Calculated properties

[r2SCAN] Ir7In in Fm-3m, on the lattice of Pt7In: mean NN distance = 2.815 angstrom, mean distance between the iridium site and the 12 closest atoms = 2.815 angstrom
[HSE06] orthorhombic ScSe2 in Pma2, lattice parameters set to LaSe2 values: computed bandgap energy = 0.50 eV
[MACE-MPA-0 (machine-learned potential)] monoclinic copper germanium telluride in Cm, Cm site ordering: bulk modulus B_0 = 42 GPa
[PET-OMat-S+D3(BJ) (machine-learned potential)] tetragonal LiAg2TaSe4 in I-4, under uniaxial strain of -1.5% in the [100] direction: average volume per atom = 25.2 Å³/atom